Simulation summary

Y2MgPo4 (100) surface (space group Pnma)
functional: r2SCAN+rVV10
ionisation energy: 5.59 eV

KTcO4 (potassium pertechnetate) (space group Pbcn), (010)-oriented surface
functional: r2SCAN+rVV10
ionisation energy: 7.87 eV

HgTe (space group F-43m), (110) surface
functional: r2SCAN+rVV10
ionisation energy: 5.02 eV
experiment: HgTe (F-43m): ionisation energy 5.5 eV (photoelectric threshold)

pyrochlore cadmium pyroantimonate (110) surface
functional: r2SCAN meta-GGA
ionisation energy: 6.15 eV

AcSCl (110) surface (space group F-43m)
functional: r2SCAN+rVV10
ionisation energy: 5.32 eV

La2O2Te (lanthanum oxytelluride) (space group I4/mmm), (103)-oriented surface
functional: r2SCAN+rVV10
ionisation energy: 3.69 eV

LaI2Cl (space group I4/m), (110) surface
functional: r2SCAN+rVV10
ionisation energy: 6.78 eV

LuCuHfS4 (110) surface (space group P4_122)
functional: r2SCAN meta-GGA
ionisation energy: 5.27 eV